Simulation summary

## Ba₃InP₃ (space group Pnma, No. 62)
DFT (r2SCAN) results
K0: 35 GPa

## K₅InS₄ (space group Pbca, No. 61)
hybrid DFT (HSE06) results
calculated minimum vertical gap between the valence and conduction bands: 3.30 eV

## Li₃Zr₂TiRh₃Sn₂Ge (space group Imm2, No. 44)
r²SCAN+rVV10 results
average volume per atom: 15.6 Å³ per atom

## In₂SeS₂ (space group I4₁md, No. 109)
strained cells' levels (r²SCAN, without spin-orbit coupling) results
hole deformation potential: 0.8 eV